formula & symmetry & system & functional & remark & result & experiment \\
\hline
Mg4Pt2PdAg & R-3m & (11-20) surface, 4.5 Å film & HSE06 & - & calculated energy gap 0.00 eV & - \\
BaCaGe & Pnma, #62 & - & PET-MAD-S 1.6 (machine-learned potential) & - & cell volume per atom 33.2 Å³ per atom & - \\
Ca2MgCu3Sn4 & C222 & Hf substituting for Ca, 1 in 6 & PBEsol & - & ΔE_sub 1.85 eV & - \\
ScZn2 & P63/mmc, #194 & neutral zinc vacancy (12-fold site), 36-atom supercell & r2SCAN & - & density of states within about 0.4 eV of the Fermi energy 0.759 states/eV per atom & - \\
Ra2AsI & R-3m, #166 & neutral iodine vacancy, 28-atom supercell & PBEsol & doubtful: the moment doesn't fit the electron count, so bands are partly filled on this k-mesh & total spin moment per cell 0.750 Bohr magnetons; highest spin magnetic moment among all atomic sites 0.013 Bohr magnetons & - \\
Sr8Ca & I4/mmm, #139 & (001) surface, film thickness 8.8 Å & BLYP & - & density of states within about 0.2 eV of the Fermi energy 1.354 states/eV per atom & - \\
EuTiO3Cl & - & (100) slab, approximately 9 Å thick, with Se on the outermost O sites & HSE06 & - & ionisation energy 6.80 eV & - \\
Ga2AlAsTeS2 & Cm, #8 & - & MACE-MPA-0 (machine-learned potential) & - & aggregate shear-wave velocity VS 2.361 km/s; Debye temperature ΘD from the average sound velocity 268.3 K & - \\
Ni6In2N & Fm-3m & (111) surface, 8.7 Å film & PBEsol & - & calculated energy gap 0.00 eV & - \\
CaLa4N4 & I4/m & (100) surface, 8.2 Å film & HSE06 & doubtful: it includes the strain energy of another functional's geometry & γ_surf 0.62 J m⁻² & - \\
Hf2ZrNbN4 & Pmm2, #25 & neutral nitrogen vacancy (site 4 of 4), 32-atom supercell & PBEsol & - & density of states within about 0.4 eV of the Fermi energy 0.354 states/eV per atom & - \\
MgScPt & P31m & In substituting for Mg, 1 in 9 & HSE06 & - & ΔE_sub -0.23 eV & - \\
rutile molybdenum dioxide & - & (110) surface, film thickness 9.8 Å & r2SCAN & - & vacuum work function 4.22 eV & MoO2 (P21/c): work function 5.9 eV (photoemission spectroscopy) \\
Cu7Zn2 & - & (10-10) slab, ~12 Å thick & rev-vdW-DF2 & - & density of states within about 0.2 eV of the Fermi energy 0.355 states/eV per atom & - \\
TiTa3Co8 & P-4m2, #115 & - & PBEsol & - & density of states within about 0.4 eV of the Fermi energy 1.398 states/eV per atom; spin polarization ratio near the Fermi energy -11.26 %; highest spin magnetic moment among all atomic sites 0.348 Bohr magnetons & - \\
Hf2Zr2MoC5 & R3m & neutral Hf vacancy (site 1 of 2), 30-atom cell & OFR2 & doubtful: the cells may differ in a second way, such as a distortion that only some of them made, so their differences needn't come from the stated change & density of states within about 0.4 eV of the Fermi energy 0.366 states/eV per atom & - \\
MgTi2Pd9 & P4/mmm & neutral Pd vacancy (site 3 of 4), 48-atom cell & r2SCAN & - & density of states within about 0.4 eV of the Fermi energy 0.537 states/eV per atom & - \\
Ru2Cu3Al10 & P-1 & - & MVS & - & density of states within about 0.4 eV of the Fermi energy 0.380 states/eV per atom & - \\
La2Ir & P-3m1, #164 & (10-10) surface, film thickness 3.6 Å & r²SCAN+SOC & - & density of states within about 0.2 eV of the Fermi energy 1.574 states/eV per atom & - \\
SiGeC4N8 & P-43m, #215 & - & r2SCAN & doubtful: two programs disagree under PBEsol & formation energy per atom -0.04 eV/atom & - \\
In7GaSe8 & Cm, #8 & free-standing 2D crystal, number of layers: 1 & rVV10 & - & calculated smallest direct gap 1.391 eV & - \\
Zr4O4TeS3 & I4mm, #107 & - & TASK & - & hole effective mass mh* harmonically averaged over directions 0.568 m0 & - \\
MnCoPtGa & F-43m, #216 & (110) surface, film thickness 4.2 Å & r2SCAN & - & vacuum work function 4.55 eV & - \\
TaW3S5Se3 & P3m1 & neutral Cu interstitial, 36-atom cell & SOGGA & - & density of states within about 0.4 eV of the Fermi energy 0.204 states/eV per atom & - \\